Calculated properties

Calculations on Mg3In2Sn3 (Immm, #71) with SG4 yield a theoretical band gap of 0.00 eV.
Calculations on TiRhCoGe (R3m, #160) with PBEsol+DMFT yield a theoretical band gap of 0.00 eV.
With N12, we obtain for BaWPO6 (P312) a mean density of states in a window of roughly ±0.2 eV centred on EF of 0.345 states/eV per atom, a VRH shear modulus G of 48.31 GPa, an E_Hill of 127.4 GPa, an elastic stiffness c11 of 270.3 GPa, an elastic stiffness c12 of 142.4 GPa and an elastic stiffness c13 of 51.35 GPa.
With DFT-LDA, we obtain for Ba3GeS4 (P4/mmm, #123) (remark: doubtful: it includes the strain energy of another functional's geometry) a formation enthalpy of -1.61 eV atom⁻¹.
With GGA-PBEsol, we obtain for MnPt2Al4 (R-3m, #166) an average volume per atom of 14.8 Å^3/atom.
With GGA-PBEsol, we obtain for RbCdCl2Br (P4/mmm) (on the lattice of CsCdCl2Br) an elastic stiffness c33 of 56.49 GPa, an elastic stiffness c44 of 9.49 GPa, a Hill-averaged Poisson ratio of 0.310, an isotropic aggregate VP of 3.518 km s⁻¹, a S-wave velocity of the polycrystalline material of 1.846 km s⁻¹ and a θD from elastic constants of 198.2 K.
Calculations on GaAl2PAs2 (Imm2, #44) (ε_biax = -1% in the (100) plane) with GFN1-xTB (tight binding) yield an average volume per atom of 21.8 Å^3/atom.
Calculations on Sc5Co4Sb (P4/mmm) with r²SCAN (remark: doubtful) yield a formation enthalpy of -0.38 eV atom⁻¹.
Calculations on ZnY2Pd3 (P4/mmm) with DFT-LDA yield a formation enthalpy of -0.74 eV atom⁻¹.
With GGA-PBEsol, we obtain for Pt2VTeSe5 (Cm, #8) a D_calc of 8.603 g/cm³, an average nearest-neighbour interatomic distance of 2.469 Å, a length of lattice vector a of 6.204 Å, a lattice parameter b of 11.14 Å, a length of lattice vector c of 5.387 Å and a lattice angle β of the conventional cell of 92.82 deg.
With SevenNet-0 (machine-learned potential), we obtain for AgHoO2 (R-3m, #166) (remark: not the ground state) an average volume per atom of 14.5 Å^3/atom.
Calculations on IrCo8 (I4/mmm) with HSE (remark: doubtful: the cell isn't fully relaxed) yield a mean density of states in a window of roughly ±0.2 eV centred on EF of 0.253 states/eV per atom, a spin polarization around the Fermi energy of -26.55 % and a highest spin moment of any atom of 2.211 Bohr magnetons.
Calculations on Ba4TiRuO8 (Cmmm, #65) (-1% uniaxial deformation along [010]) with GGA-PBEsol yield a theoretical band gap of 0.00 eV.
In experiments on GdOCl (P4/nmm), the formation enthalpy is -979 kJ/mol (298 K). Calculations on matlockite-type gadolinium oxide chloride with GAM yield a formation enthalpy of -2.76 eV atom⁻¹.
Calculations on GeCu2O4 (C2/c, #15) (ε_biax = -1.5% in the (110) plane) with HSE yield a length of lattice vector a of 5.557 Å, a length of lattice vector c of 9.738 Å, a D_calc of 5.828 g/cm³, an average nearest-neighbour interatomic distance of 1.809 Å, a d_min(Cu–first shell) of 1.926 Å and a distance from copper to the furthest atom in its first coordination sphere of 1.954 Å.
With GGA-PBEsol, we obtain for CoFe2Si (Fm-3m) a mean density of states in a window of roughly ±0.2 eV centred on EF of 1.167 states/eV per atom, a Fermi-surface average of vF of 2.077 10⁵ m/s, a spin polarization around the Fermi energy of -66.47 % and a highest spin moment of any atom of 1.666 Bohr magnetons.
With r²SCAN, we obtain for Nb3TaVN5 (Cm, #8) (ε_biax = +1% in the (001) plane) a length of lattice vector a of 7.669 Å, a lattice parameter b of 2.950 Å, a length of lattice vector c of 9.838 Å, a D_calc of 9.110 g/cm³, an average nearest-neighbour interatomic distance of 2.171 Å and a d_min(Nb–first shell) of 2.114 Å.
Calculations on SbTaO4 (Cmc21) with BEEF-vdW (remark: doubtful: it includes the strain energy of another functional's geometry) yield a formation enthalpy of -2.22 eV atom⁻¹.
Calculations on LaAu4Sn3 (P4/mmm) with WC yield a mean density of states in a window of roughly ±0.2 eV centred on EF of 0.429 states/eV per atom.
Calculations on ZrRu8 (I4/mmm, #139) with PET-OMat-S (machine-learned potential) yield an elastic stiffness c44 of 134.0 GPa, a Hill-averaged Poisson ratio of 0.313, an isotropic aggregate VP of 5.787 km s⁻¹, a S-wave velocity of the polycrystalline material of 3.021 km s⁻¹ and a θD from elastic constants of 410.9 K.
Calculations on SrHOI (P63mc, #186) with PBEsol+D3 yield a harmonic average of the effective mass of holes over crystal directions of 0.828 m0.
With r²SCAN, we obtain for Ti2Ta2Ru2Co3Ni3 (R3m, #160) a length of lattice vector a of 4.722 Å, a length of lattice vector c of 24.26 Å, a D_calc of 10.77 g/cm³ and an average nearest-neighbour interatomic distance of 2.502 Å.
Calculations on Ba2RuPbS6 (P4/mmm, #123) (under an applied pressure of 4 GPa) with HSE yield a theoretical band gap of 0.00 eV.
With PET-MAD-S 1.6 (machine-learned potential), we obtain for Y6Ru4ZnCd (P4/mmm, #123) (-0.75% uniaxial deformation along [001]) an average volume per atom of 21.0 Å^3/atom.
With AM05, we obtain for Cu3CoPtNi (P4mm, #99) a mean density of states in a window of roughly ±0.2 eV centred on EF of 1.091 states/eV per atom, a spin polarization around the Fermi energy of -59.44 % and a highest spin moment of any atom of 1.677 Bohr magnetons.
With GGA-PBEsol, we obtain for MoMn3Se4 (P-43m, #215) (same cell size and shape as MoMn3Te4) (remark: doubtful) a mean density of states in a window of roughly ±0.2 eV centred on EF of 0.669 states/eV per atom, a spin polarization around the Fermi energy of -90.43 % and a highest spin moment of any atom of 3.737 Bohr magnetons.
With HSE, we obtain for Pt2AuAl (P4/mmm) an average volume per atom of 15.3 Å^3/atom.
With rSCAN, we obtain for MgZrN2 (P3m1, #156) a theoretical band gap of 2.63 eV.
With RPA@PBEsol, we obtain for PtCoAl (P63/mmc, #194) (remark: doubtful: it includes the strain energy of another functional's geometry) a formation enthalpy of -0.44 eV atom⁻¹.
With SevenNet-0 (machine-learned potential), we obtain for Ca3ScPt4 (P4/mmm) a VRH shear modulus G of 17.49 GPa, an E_Hill of 48.53 GPa, an elastic stiffness c11 of 80.67 GPa, an elastic stiffness c12 of 66.07 GPa, an elastic stiffness c13 of 64.33 GPa and an elastic stiffness c33 of 96.41 GPa.
Calculations on Na4SrTe2F2 (P4/mmm, #123) (under an applied pressure of 4 GPa) with HSE06@PBE yield a theoretical band gap of 0.88 eV.
With GGA-PBEsol, we obtain for a 2D sheet of WMoS3Se a harmonic average of the effective mass of holes over crystal directions of 0.507 m0.